Computed values

## orthorhombic CuMgInTe3 in C2221, No. 20
r²SCAN+rVV10 results
calculated density: 5.23 g/cm^3
energy relative to competing phases: 17 meV per atom
E_coh: 3.23 eV atom⁻¹

## orthorhombic YBiCr2O8 in F222, No. 22, gap: HSE06, wavelength: 193, thickness: 500
r²SCAN+U with independent particles and HSE06's gap results
spread in the absorption edge across light polarizations: 0.04 eV
absorption coefficient at 193 nm: 67.56 per μm
theoretical maximum solar cell efficiency for a film 500 nm thick: 27.7 %
independent-particle electronic dielectric constant: 6.12